DFT results

* Mg6PtIn2 in P31m, Ag substituting for In, 1 in 12: HSE06 density of states within about 0.4 eV of the Fermi level 0.304 states/eV per atom
* TaRuCu₂ in No. 139, molybdenum atom occupying a ruthenium lattice site, substitution level 1/9: PBEsol density of states within about 0.4 eV of the Fermi level 0.428 states/eV per atom
* Mn2Ag13Bi6O18 in R3m, far pair: LDA density of states within about 0.4 eV of the Fermi level 0.104 states/eV per atom, spin polarisation near the Fermi level 9.47 %, net spin moment of the cell 6.999 μB, largest spin moment on one atom 4.293 μB
* Cu2I3 in Cc, Ag substituting for Cu (site 2 of 2), 1 in 12: r²SCAN density of states within about 0.4 eV of the Fermi level 0.871 states/eV per atom
* Ba₃Ga₂ in No. 127: PBEsol density of states within about 0.4 eV of the Fermi level 1.234 states/eV per atom
* HfCo₅ in No. 216, neutral hafnium vacancy, 24-atom supercell: PBEsol density of states within about 0.4 eV of the Fermi level 1.337 states/eV per atom, spin polarisation near the Fermi level -67.73 %, net spin moment of the cell 29.54 μB, largest spin moment on one atom 1.791 μB
* Ta₂Ru₅Al₃ in No. 2, neutral aluminum antisite on the tantalum site, 30-atom supercell: PBEsol density of states within about 0.4 eV of the Fermi level 0.461 states/eV per atom
* PuNi2Si2 in I4/mmm, neutral Ni vacancy, 40-atom cell: PBEsol density of states within about 0.4 eV of the Fermi level 1.742 states/eV per atom, net spin moment of the cell 0.001 μB, largest spin moment on one atom 4.671 μB
* Ni₃AgIn₂ in No. 187, zinc atom occupying an indium lattice site (6-fold site), substitution level 1/12: PBEsol density of states within about 0.4 eV of the Fermi level 0.784 states/eV per atom
* Ta₂Si (ditantalum silicide) in No. 140, molybdenum atom occupying a tantalum lattice site, substitution level 1/16: HSE06 density of states within about 0.4 eV of the Fermi level 0.438 states/eV per atom
* Ta₂Sn₃Se₁₀ in No. 2, neutral selenium vacancy (site 2 of 5), 30-atom supercell: rVV10 (remark: doubtful: the average over energy may be far from the value at the Fermi level itself, and can even change the other way) density of states within about 0.4 eV of the Fermi level 0.325 states/eV per atom
* Ta₂AlC MAX phase in No. 194, indium atom occupying a tantalum lattice site, substitution level 1/16: PBEsol density of states within about 0.4 eV of the Fermi level 0.300 states/eV per atom
* Zr₃Ti₃NiSb₂ in No. 157: PBEsol density of states within about 0.4 eV of the Fermi level 0.992 states/eV per atom
* SrScPt2In in I-4m2, neutral Pt vacancy, 25-atom cell: r²SCAN density of states within about 0.4 eV of the Fermi level 0.642 states/eV per atom
* Sc₃In₅ in No. 65, aluminum atom occupying an indium lattice site (site 3 of 3), substitution level 1/20: HSE06 density of states within about 0.4 eV of the Fermi level 0.456 states/eV per atom
* Mo2ReS5Te in Cm, Sb substituting for Te, 1 in 4: r²SCAN+SOC density of states within about 0.4 eV of the Fermi level 0.262 states/eV per atom